Calculated properties

With r2SCAN+SOC, we obtain for the neutral Zr self-interstitial in TaZrK2O6 (Fm-3m) (pure-element reservoirs, 40-atom supercell) (remark: doubtful: it includes the strain energy of another functional's geometry) a formation enthalpy of -8.76 eV.
Calculations on the neutral Sc self-interstitial in Sc5Se8 (C2/m) (26-atom cell, Se-rich growth conditions) with DFT-PBEsol yield a formation enthalpy of -0.44 eV.
With DFT (r2SCAN), we obtain for the neutral Ge vacancy (next to 4 Ge) in ordered Ge0.6Si0.4 (I4_1/amd) (30-atom cell, Si-rich growth conditions) a formation enthalpy of 3.10 eV.
With r2SCAN+SOC, we obtain for a neutral Ti-on-Si antisite (next to 4 Mo, 2 Si and 4 Ti) in Ti2Mo4Si5 (C2/c) (44-atom cell, from the pure elements) a formation enthalpy of 1.79 eV.
With DFT-PBEsol, we obtain for a neutral Sc-on-Cu antisite in Ba3Sc2Cu2O5S2 (I4/mmm) (28-atom cell, from the pure elements) a formation enthalpy of -0.01 eV.
With WC, we obtain for the neutral N vacancy (next to 3 Ge and 1 Si) in SnGe4SiN8 (F-43m) (pure-element reservoirs, 28-atom supercell) (remark: doubtful: it includes the strain energy of another functional's geometry) a formation enthalpy of 3.56 eV.
Calculations on neutral antisite Mg on the Ag sublattice in AgY2Mg (Fm-3m) (pure-element reservoirs, 32-atom supercell) with DFT (r2SCAN) yield a formation enthalpy of 0.14 eV.
Calculations on the neutral Hg vacancy in HgBeS2 (R3m) (pure-element reservoirs, 28-atom supercell) with hybrid DFT (HSE06) (remark: doubtful: it includes the strain energy of another functional's geometry) yield a formation enthalpy of 2.27 eV.
With DFT (r2SCAN), we obtain for the neutral Te vacancy (next to 2 Ti and 1 Zr) in a sheet of ordered Zr0.25Ti0.75Te2 (pure-element reservoirs, 36-atom supercell) a formation enthalpy of 1.89 eV.
With DFT-PBEsol, we obtain for the neutral Ca vacancy in Pd2LaCaAs2 (P-3m1) (pure-element reservoirs, 24-atom supercell) a formation enthalpy of 4.15 eV.
With DFT-PBEsol, we obtain for a neutral N vacancy (site 3 of 3) in In4N3P (P3m1) (32-atom cell, from the pure elements) a formation enthalpy of 1.47 eV.
Calculations on the neutral K vacancy (8-fold site) in PbK4F6 (R-3c) (pure-element reservoirs, 44-atom supercell) with DFT-PBEsol yield a formation enthalpy of 3.94 eV.
With SOGGA, we obtain for the neutral P self-interstitial in Ga3BP4 (Amm2) (pure-element reservoirs, 32-atom supercell) (remark: doubtful: it includes the strain energy of another functional's geometry) a formation enthalpy of 0.61 eV.
With PET-MAD-S 1.6 (machine-learned potential), we obtain for the neutral Pb vacancy (site 2 of 5) in ordered PbSe0.25Te0.75 (C2/m) (pure-element reservoirs, 48-atom supercell) a formation enthalpy of 0.77 eV.
With hybrid DFT (HSE06), we obtain for a neutral Ru vacancy in LaRu2SiAs (I4mm) (25-atom cell, from the pure elements) (remark: doubtful: it includes the strain energy of another functional's geometry) a formation enthalpy of 2.30 eV.
Calculations on the neutral B interstitial in AuPd3P8 (R-3) (pure-element reservoirs, 24-atom supercell) with r2SCAN+D3(BJ)+SOC (remark: doubtful: it includes the strain energy of another functional's geometry) yield a formation enthalpy of 2.32 eV.
With MACE-MPA-0 (machine-learned potential), we obtain for the neutral O interstitial in TlNaK2I4 (P2/m) (pure-element reservoirs, 32-atom supercell) a formation enthalpy of 0.01 eV.
With DFT-PBEsol, we obtain for the neutral Hf vacancy in ordered Hf0.5Ti0.5N (R-3m) (pure-element reservoirs, 28-atom supercell) a formation enthalpy of 2.46 eV.
Calculations on neutral antisite Ga on the Sb sublattice (site 3 of 4) in Ga6InP3Sb4 (Cm) (pure-element reservoirs, 42-atom supercell) with vdW-DF-cx (remark: doubtful: it includes the strain energy of another functional's geometry) yield a formation enthalpy of 0.78 eV.
With DFT-PBEsol, we obtain for neutral antisite In on the Pd sublattice (site 2 of 5) in InPd14Sb (P4/mmm) (pure-element reservoirs, 32-atom supercell) a formation enthalpy of -1.65 eV.
Calculations on neutral antisite Se on the S sublattice in CdMg3S2Se2 (Cmm2) (pure-element reservoirs, 32-atom supercell) with DFT (LDA) yield a formation enthalpy of 0.51 eV.
Calculations on the neutral Cu interstitial in AlIn3P2As2 (C2) (pure-element reservoirs, 32-atom supercell) with PET-OMAD-S+D3(BJ) (machine-learned potential) yield a formation enthalpy of 1.00 eV.
Calculations on the neutral Fe vacancy (site 3 of 3) in Pt3Fe3V2 (Pmmm) (pure-element reservoirs, 32-atom supercell) with DFT-PBEsol (remark: doubtful) yield a formation enthalpy of 1.68 eV.
Calculations on the neutral Si vacancy (site 6 of 6) in Sn2Si6C5Ge3 (Pm) (pure-element reservoirs, 32-atom supercell) with DFT (LDA) (remark: doubtful: it includes the strain energy of another functional's geometry) yield a formation enthalpy of 0.98 eV.
With DFT (r2SCAN), we obtain for neutral antisite Co on the Ni sublattice in Ni2CoRb2S4 (Fmmm) (pure-element reservoirs, 36-atom supercell) a formation enthalpy of 0.18 eV.
Calculations on the neutral Zn vacancy (site 1 of 2) in GaZn2Ru4Ge (P4/mmm) (pure-element reservoirs, 32-atom supercell) with hybrid DFT (HSE06) (remark: doubtful: it includes the strain energy of another functional's geometry) yield a formation enthalpy of 2.48 eV.
Calculations on the neutral H interstitial in GaCrTaC (P-6m2) (pure-element reservoirs, 32-atom supercell) with r2SCAN+rVV10 (remark: doubtful: it includes the strain energy of another functional's geometry) yield a formation enthalpy of 0.41 eV.
Calculations on the neutral Br vacancy in MnTl2Cl2Br4 (I4/mmm) (pure-element reservoirs, 36-atom supercell) with DFT-PBEsol yield a formation enthalpy of 0.71 eV.
Calculations on the neutral Sr vacancy (site 2 of 2) in TiTa2Sr3O9 (P-3m1) (pure-element reservoirs, 30-atom supercell) with TM (remark: doubtful: it includes the strain energy of another functional's geometry) yield a formation enthalpy of 2.54 eV.
Calculations on neutral antisite P on the Zn sublattice in Zn2AgCa2P3 (P6_3/mmc) (pure-element reservoirs, 48-atom supercell) with DFT-PBEsol yield a formation enthalpy of 2.28 eV.
With DFT (r2SCAN), we obtain for the neutral Al vacancy (13-fold site) in Al5Mn2Y (I4/mmm) (pure-element reservoirs, 32-atom supercell) a formation enthalpy of 2.32 eV.
With PET-OMat-S (machine-learned potential), we obtain for neutral antisite Zn on the Hf sublattice in Zn6CuHf2 (P-3m1) (pure-element reservoirs, 27-atom supercell) a formation enthalpy of 1.04 eV.